## anatase TiO2 in I41/amd, Ni on Ti's site, net spin 1 μB at charge -1 and 2 μB at charge -2
DD-r²SCAN results
ε(-/2-) − E_v: 1.63 eV
E_c − ε(-/2-): 2.34 eV

## amorphous multicomponent oxide with In, Ga and Zn cations in a mole ratio of 3:2:1, In atom (neighbours O at 2.03, 2.04, 2.17, 2.22, 2.33 and 2.48 Å; nearest metal In at 3.07 Å; 4.85 Å from the defect) at an O vacancy holding one H (charge 0; as H on metal; the missing O was bonded to 2 In, 1 Ga and 1 Zn; nearest metals Zn at 1.9 Å, Ga at 2.0 Å, In at 2.5 Å, In at 3.0 Å and In at 3.6 Å)
DFT-r2SCAN results
remark: a learned potential made the glass; it may ionize in a larger cell; this form is never the stable one in HSE06
s-projected atomic spin population (PAW sphere): 0.007 electrons
n_p↑ − n_p↓ within the atomic PAW sphere: 0.001 electrons
local d spin magnetization in the PAW sphere: 0.000 electrons

## 4H-silicon carbide in P63mc, aluminum substituting for silicon next to aluminum substituting for silicon, 4H polytype, charge 0, spin 1, on the quasi-cubic site of Si and the quasi-cubic site of Si, about Cs symmetry, nucleus: Si with 4 C at 1.86 to 1.89 Å, 3.57 Å from the atom with the most spin, mean of 2 alike
DD-PBE0 on HSE06 geometries results
remark: the ground state is unsure; probably depends on the cell's size; the isotropic part lacks core polarization
²⁹Si isotropic hyperfine coupling constant: 7.25 MHz
silicon-29 dipolar hyperfine coupling constant (A∥ − A_iso)/2: -0.32 MHz

## amorphous multicomponent oxide with In, Ga and Zn cations in a mole ratio of 1:4:1, Ga atom (neighbours O at 1.81, 1.86 and 1.87 Å; H at 1.63 Å; nearest metal Ga at 2.95 Å; 1.63 Å from the defect) at an O vacancy holding one H (charge +1; as H on metal; the missing O was bonded to 3 Ga and 1 Zn; nearest metals Ga at 1.8 Å, Ga at 2.0 Å, Ga at 2.4 Å, Zn at 2.6 Å and Ga at 3.6 Å)
HSE06 ΔSCF on r²SCAN geometries results
remark: not checked against measurements; a learned potential made the glass; without the cell's charged background, about 0.2 eV higher per unit of positive charge
core-electron binding energy shift ΔCEBE of Ga 2p from the Ga mean in the defect-free film: 0.03 eV

## amorphous In2O3, O atom (bonded to 4 In; 3.41 Å from the defect) at an O vacancy (charge +2; the missing O was bonded to 4 In; nearest metals In at 2.3 Å, In at 2.5 Å, In at 2.5 Å, In at 2.7 Å and In at 3.7 Å)
DFT-r2SCAN results
remark: not checked against measurements; a learned potential made the glass; without the cell's charged background, about 0.2 eV higher per unit of positive charge; with the core hole its sign may differ
initial-state chemical shift of the O 1s binding energy from its mean in the defect-free film: 0.51 eV
ΔE_B(O 1s, initial state) with respect to the same site in the defect-free cell: 0.26 eV

## carbon in Fd-3m, substitutional chromium dopant, charge -1, spin 1/2, about D2d symmetry, nucleus: C with 4 C at 1.50 to 1.56 Å, 2.57 Å from the atom with the most spin, mean of 8 alike
DFT-HSE06 results
¹³C hyperfine tensor eigenvalue with the smallest absolute value: 3.09 MHz
intermediate-magnitude principal value of the ¹³C hyperfine tensor: 3.35 MHz
¹³C hyperfine tensor eigenvalue with the largest absolute value: 7.30 MHz
core contribution to A_iso(¹³C): -0.47 MHz

## entrance-channel complex of the protolysis ZrF4(g) + (CH3)2NNH2(g) → Zr(CH3N(CH3)NH)F3(g) + HF(g), calculated as a singlet
ωB97X-D3(BJ) results
S − S(separated reactants) at 298 K and 1 bar: -168.7 J/(mol K)
net Hirshfeld charge on the first reactant moiety: -0.41 e

## P63mc ZnO containing 2.6×10²¹ cm⁻³ of Ta_Zn substitutional defects (6.25% of Zn sites), neutral dopants repeated periodically, r2SCAN lattice constants of the undoped host, site symmetry 1, SOC neglected
LAK on r²SCAN geometries results
remark: not checked against measurements; the host is distorted throughout the cell; another form is close in energy, and other methods may prefer it; its carriers are neither clearly free nor bound; the conduction band edge is ill-defined
doping-induced shift of the lowest level of the split conduction band edge: -0.698 eV
spectral weight of the lowest sublevel of the split CBM: 57 %
energy of the second-lowest split conduction-band-edge level in the doped crystal relative to the undoped edge: 1.189 eV
CB-edge spectral weight in the 2nd-lowest split level: 28 %

## one S atom on a suspended h-BN monolayer with a B-centred tetravacancy (the B and its three nearest neighbours removed)
transition-state theory on HSE06-D3(BJ) on r²SCAN+rVV10 geometries results
remark: not checked against measurements; bonds of the sheet break open; only between two bound sites, not for getting free; leaving the opening costs more; rough, by a factor of ten or more; no tunnelling
log10 of the rate constant in s⁻¹ for crossing the barrier through the sheet from the landing site at 25 °C: 6.6
log10 of the rate constant in s⁻¹ for crossing the barrier through the sheet from the landing site at 400 °C: 10.0

## a-HfSiO4, reaction Hf-O + H2S → Hf-SH + H-O of one molecule with one Hf-O bond, attack on Hf bonded to 6 O, cleaving one 1.97 Å bond to O that bridges 2 Hf at 107°, site chosen for low product energy
PBE0-D3(BJ) on r²SCAN+rVV10 geometries results
remark: a learned potential made the glass
computed E_g(Γ) before the molecule arrives: 6.72 eV
computed zone-center band gap of the supercell with the intact molecule next to the reaction site: 6.63 eV

## ordered In0.5Al0.5P in P-4m2, erbium substituting for aluminum
DD-RSH-CAM results
only stable charge state: 0.00 e

## free-standing (101) slab of tetragonal (P42/nmc) Hf0.5Zr0.5O2 with 6 cation layers, indexed on a 3.6 × 3.6 × 5.2 Å cell, Hf and Zr in alternate planes, with 2 H2O taken up on each face, doped with 2 Gd for Hf and 1 O vacancy per 45 Å² cell, dopants in the outermost cation layer at the face with the higher vacuum level before doping
LDA on r²SCAN+rVV10 geometries results
remark: not checked against measurements
energy to dissolve cubic bixbyite Gd2O3 in the host and precipitate monoclinic HfO2: -0.693 eV per Gd

## indium nitride in P63mc, hexagonal wurtzite, tensile loading parallel to [10-10], cell otherwise free to deform
DFT-r2SCAN results
transverse strain perpendicular to the loading direction and to [-12-10] at 15% tensile strain: -5.7 %
transverse strain perpendicular to the loading direction and to [-12-10] at 16.2% tensile strain: -7.1 %
transverse strain perpendicular to the loading direction and to [-12-10] at 16.9% tensile strain: -7.9 %
transverse strain perpendicular to the loading direction and to [-12-10] at 17.2% tensile strain: -9.1 %

## Cl diffusion along the Σ3 (111)[1-10] symmetric tilt grain boundary in fcc Ir
DFT-r2SCAN results
remark: this method missed its lab check
E_a along [1-10], with any defect formation energy included: 3.12 eV
E_a along [11-2], with any defect formation energy included: 3.12 eV
minimum activation energy over directions, referenced to bulk diffusion: -0.07 eV
minimum Q_gb plus segregation energy, relative to lattice diffusion: -0.70 eV

## Pd2Al3 in P-3m1, freestanding 0.82-nm-diameter nanowire oriented along the [0001] direction, Al10Pd7 per period, 17 atoms in total
RPBE on rescaled r²SCAN geometries results
density of states at the Fermi level: 0.510 states/(eV atom)

## bare Ge(111)-(2×2) surface with adatoms, reaction GeH3C4H9(g) → GeH2C4H9* + H* (dissociative adsorption; GeH2C4H9 goes to the Ge adatom and H to the Ge rest atom) at an adatom and the nearest rest atom (bare Ge and bare Ge), surface supercell of 1.66 nm²
transition-state theory on rev-vdW-DF2//r²SCAN+rVV10 results
remark: r2SCAN+rVV10 missed its lab check on barriers
log10 k_ads→TS (k in s⁻¹) at 300 °C: 4.5
log10 k_ads→TS (k in s⁻¹) at 400 °C: 5.7
log10 k_ads→TS (k in s⁻¹) at 500 °C: 6.5

## zinc-blende gallium arsenide in F-43m, magnesium substituting for gallium next to lithium at an interstitial site, charge state 0
DFT-r2SCAN results
average Bader charge of 2 As atoms 2.1 Å from the defect center: -1.08 e
average Bader charge of 4 Ga atoms 3.3 Å from the defect center: 0.63 e
average Bader charge of 2 As atoms 3.5 Å from the defect center: -0.95 e
average Bader charge of 2 As atoms 3.6 Å from the defect center: -0.81 e
Bader partial charge q on one gallium atom lying 4.4 Å from the defect center: 0.63 e
average Bader charge of 3 Ga atoms 5.1 Å from the defect center: 0.67 e

## gas-phase dissociative ionization e⁻ + CoCp(CO)(SMe2) → Co(CO)(SMe2)⁺ + Cp + 2 e⁻
B2GP-PLYP-D3(BJ)//ωB97X-D3(BJ) results
remark: not checked against measurements; a ground state's spin is unsure
thermodynamic threshold energy at 0 K: 9.85 eV

## alpha-tin monoxide in P4/nmm, hydrogen at an interstitial site, +1 charge state, slightly distorted from Cs to C1 symmetry
PBEsol at r²SCAN's lattice results
remark: the structure may be metastable in r2SCAN
H-O bond distance at the defect site: 1.002 angstrom

## isolated Sb adatom on Al(110)
r²SCAN+rVV10 results
closest Al separation at the energetically most favourable adsorption site: 2.85 angstrom
h_ad at the global-minimum site (zero at the clean surface's outermost atom): 1.49 angstrom
net Bader charge at the lowest-energy adsorption site: -1.26 e
absolute Hirshfeld spin moment of the adatom at its most stable site: 0.00 μ_B

## BiSbTe3 in P2/m, boron at an interstitial site, alloy with an ordered atomic arrangement
DFT-HSE06 results
remark: an unsure finite-size correction; a charge may not be stable; a lower state may be missing; spin-orbit coupling matters here, and is left out; this method missed its lab check
ε(3+/+) − E_v: 0.29 eV
E_c − ε(3+/+): 0.35 eV

## the reaction CH3CH2OH* → CH2CH2OH* + H* on Mo(110) precovered with 1.7 C6H6 per nm², 1.75 nm² cell
harmonic transition-state theory on optB88-vdW//rev-vdW-DF2 results
remark: the same calculation in rev-vdW-DF2 missed its lab check on clean surfaces' barriers
log10 k_fwd (s⁻¹) at 200 °C: 5.6
log10 k_fwd (s⁻¹) at 300 °C: 6.8
log10 k_fwd (s⁻¹) at 400 °C: 7.6
log10 of the reverse reaction rate per site in s⁻¹ at unit coverages and 300 °C: 2.4

## gas-phase dissociative ionization e⁻ + RhCp(PH3) → RhCp + PH3⁺ + 2 e⁻
CCSD(T)//ωB97X-D3(BJ) results
remark: not checked against measurements; a ground state's spin is unsure
thermodynamic threshold energy at 0 K: 11.45 eV

## α-cristobalite SiO2(101) at 4.9 NH2/nm², etch step (*O)3Si(OH) + H2O(g) + H2O(g) → (*O)2Si(OH)2 + *OH + H2O(g) (H2O breaking the Si-O back bond, with a second H2O as the proton's relay), in-plane cell area of 1.63 nm²
r²SCAN+rVV10 results
remark: the surface is metastable, as it has a lower form
lower-bound value of the transition structure's imaginary frequency: 723 cm⁻¹

## rutile germanium dioxide in P42/mnm, nitrogen substituting for oxygen next to a missing oxygen atom, charge 0, spin 1/2, about C2v symmetry, nucleus: Ge with 1 N at 1.80 Å and 4 O at 1.82 to 1.93 Å, 3.65 Å from the atom with the most spin, mean of 2 alike
DFT-HSE06 results
remark: this charge is never the stable one; the isotropic part lacks core polarization
germanium-73 hyperfine tensor eigenvalue closest to zero: -61.3 MHz
⁷³Ge principal hyperfine coupling constant of intermediate magnitude: -61.4 MHz
⁷³Ge A-tensor eigenvalue of largest magnitude: -73.2 MHz

## ceria (CeO2) in Fm-3m, rhenium substituting for cerium
DFT-r2SCAN results
remark: this charge state isn't settled
d_min(Re–O), q = +3: 1.77 angstrom
rhenium displacement from the lattice site in the +3 charge state: 0.07 angstrom
d_min(Re–O), q = +2: 1.83 angstrom
rhenium displacement from the lattice site in the +2 charge state: 0.20 angstrom
d_min(Re–O), q = +1: 1.88 angstrom
rhenium displacement from the lattice site in the +1 charge state: 0.13 angstrom

## a bilayer of MoSiGeN4 (N-Si-N-Mo-N-Ge-N from the bottom) midway between AbBcBbA BaAcAaB and AbBcBbA CbBaBbC stacking, sites lettered from the bottom, anions in capitals
HSE06-D3(BJ) on r²SCAN+rVV10 geometries results
remark: not checked against measurements
Δφ (electrostatic potential in vacuum, above minus below): -1073.6 mV

## β-Si3N4(0001) with 6.0 NH2 and 6.0 NH per nm², etch step (*N)2(*NH)SiF + HF(g) + H2O(g) → (*N)2SiF2···*NH2 + H2O(g) (HF adding across the Si-N back bond (to *NH), with H2O as the proton's relay; biaxially strained by -4%), 1.38 nm² cell
HSE06-D3(BJ)//r²SCAN+rVV10 with a ωB97M-V cluster correction results
remark: r2SCAN+rVV10 missed its lab check on barriers; other bonds change too
intrinsic activation barrier (referenced to the adsorbed reactants): 1.68 eV
energy of the transition state with respect to the infinitely separated reactants: 0.33 eV
reverse barrier height (from an intermediate state): 0.95 eV
overall reaction barrier, taken as the greatest climb from any state to a later one on the energy profile including desorption: 1.74 eV

## amorphous multicomponent oxide with In, Ga and Zn cations in a mole ratio of 1:1:2, O atom (neighbours Ga at 1.83 Å (which has 4 O), Ga at 1.85 Å (4 O), Zn at 2.14 Å (4 O); 3.19 Å from the defect) at an O vacancy (charge 0; the missing O was bonded to 1 In and 2 Zn; nearest metals Zn at 1.9 Å, Zn at 2.0 Å, Ga at 2.7 Å, In at 2.7 Å and Zn at 3.5 Å)
DFT-r2SCAN results
remark: such values missed their lab check; a learned potential made the glass
electric quadrupole coupling constant C_Q of the O-17 nucleus: 5.44 MHz
quadrupolar asymmetry: 0.46

## bilayer of GaSe-type GaInTe2 (Te-Ga-In-Te from the bottom) in AbbA CbbC stacking, stacking listed bottom to top, anions in uppercase
HSE06 on r²SCAN+rVV10 geometries results
remark: not checked against measurements
valence band edge E_v relative to the upper vacuum level (at fractional position 0.12 along the line from Γ to K): -5.507 eV
contribution of layer 1 from the bottom to the valence band maximum: 42 %
contribution of layer 2 from the bottom to the valence band maximum: 58 %
E_CBM(Γ) − E_vac (top side): -3.949 eV
layer-resolved CBM weight (layer 1, numbered bottom to top): 62 %
layer-resolved CBM weight (layer 2, numbered bottom to top): 38 %

## P transport along the Σ9 (221) symmetric [1-10]-tilt grain boundary in face-centered cubic Rh
RPBE results
remark: the same calculation in r2SCAN missed its lab check
ΔE for moving the solute from its most stable bulk Rh site to the segregation site (negative = downhill): -1.68 eV

## reaction SiHC(CH3)(NCH3)2* → Me-amd* + SiH* on Co(0001), Me-amd: N,N'-dimethylacetamidinate
rev-vdW-DF2 results
remark: this method missed its lab check; the saddle has no imaginary mode on a rigid slab
intrinsic activation energy of the surface step, from the adsorbed reactant: 0.05 eV